Simulation summary

Ag2SbBS4 (Pmn21), (110) surface, ending in BS over S by DFT-r2SCAN => outward relaxation of surface S atoms relative to the slab center 0.09 Å, outward relaxation of surface B atoms relative to the slab center -0.54 Å
Sr-Pt-Al compound Sr3Pt4Al4 (I-43m, #217), (100) face, outermost layer 2 Pt, subsurface 2 Al by DFT-r2SCAN => outward relaxation of surface Pt atoms relative to the slab center -0.21 Å
BaGdAuSe3 (barium gadolinium gold selenide) (Cmcm, #63), (011) face, outermost layer Au, subsurface Se by r²SCAN+rVV10 => outward relaxation of surface Au atoms relative to the slab center -0.47 Å
orthorhombic dicalcium silicide(100) (Pnma, #62), outermost layer Ca, subsurface Ca and 2 Si by DFT-r2SCAN => outward relaxation of surface Ca atoms relative to the slab center -0.36 Å